Computed values

Task: estimate the r2SCAN result for CeAc3N4 (Pmn2_1).
Answer: average net Bader charge per Ce atom 1.79 e, average net Bader charge per Ac atom 1.91 e and average net Bader charge per N atom -1.88 e

Task: estimate the r2SCAN result for ScPd7Si2 (I4/mmm).
Answer: average net Bader charge per Sc atom 1.67 e, average net Bader charge per Pd atom -0.51 e and average net Bader charge per Si atom 0.95 e

Task: estimate the r2SCAN result for Y3TiGa12 (P4/mmm).
Answer: average net Bader charge per Y atom 1.47 e, average net Bader charge per Ti atom 1.18 e and average net Bader charge per Ga atom -0.47 e

Q: What does r2SCAN give for KNaCdO2 (C2/m)?
A: The average net Bader charge per K atom is 0.81 e, the average net Bader charge per Na atom is 0.84 e, the average net Bader charge per Cd atom is 0.98 e and the average net Bader charge per O atom is -1.32 e.

Q: What does r²SCAN+rVV10 give for Na3Sr2NbSe6 (C2/m)?
A: The average net Bader charge per Na atom is 0.86 e, the average net Bader charge per Sr atom is 1.48 e, the average net Bader charge per Nb atom is 1.93 e and the average net Bader charge per Se atom is -1.24 e.

Q: What does r²SCAN+U give for PbUF6 (Fm-3m)?
A: The average net Bader charge per Pb atom is 1.68 e, the average net Bader charge per U atom is 2.87 e and the average net Bader charge per F atom is -0.76 e.

Q: What does r2SCAN give for Sr3Al4O9 (P-1)?
A: The average net Bader charge per Sr atom is 1.64 e, the average net Bader charge per Al atom is 2.55 e and the average net Bader charge per O atom is -1.68 e.

Task: estimate the r2SCAN result for Mo2NiPd6 (Fmmm).
Answer: average net Bader charge per Mo atom 0.86 e, average net Bader charge per Ni atom 0.09 e and average net Bader charge per Pd atom -0.30 e

Task: estimate the r²SCAN+rVV10 result for Sr3Ge2As4 (C2/c).
Answer: average net Bader charge per Sr atom 1.45 e, average net Bader charge per Ge atom 0.38 e and average net Bader charge per As atom -1.27 e

Q: What does r²SCAN+U give for CuSeF6 (P-1)?
A: The average net Bader charge per Cu atom is 1.50 e, the average net Bader charge per Se atom is 2.40 e and the average net Bader charge per F atom is -0.65 e.

Task: estimate the r2SCAN result for Sc3RuAl2 (P4/mmm).
Answer: average net Bader charge per Sc atom 1.40 e, average net Bader charge per Ru atom -1.88 e and average net Bader charge per Al atom -1.16 e

Q: What does r2SCAN give for VPd3Pt4 (I4/mmm)?
A: The average net Bader charge per V atom is 1.44 e, the average net Bader charge per Pd atom is 0.02 e and the average net Bader charge per Pt atom is -0.37 e.

Q: What does r2SCAN give for Ba4SrAu2O8 (I4/mmm)?
A: The average net Bader charge per Ba atom is 1.54 e, the average net Bader charge per Sr atom is 1.64 e, the average net Bader charge per Au atom is 0.95 e and the average net Bader charge per O atom is -1.21 e.

Task: estimate the r2SCAN result for Sr4AgAu2 (Cm).
Answer: average net Bader charge per Sr atom 1.23 e, average net Bader charge per Ag atom -1.48 e and average net Bader charge per Au atom -1.72 e

Q: What does r2SCAN give for V3Al (Fm-3m)?
A: The average net Bader charge per V atom is 0.09 e and the average net Bader charge per Al atom is -0.28 e.

Q: What does r2SCAN give for La2MnScS5 (Cmc21)?
A: The average net Bader charge per La atom is 1.84 e, the average net Bader charge per Mn atom is 1.14 e, the average net Bader charge per Sc atom is 1.78 e and the average net Bader charge per S atom is -1.32 e.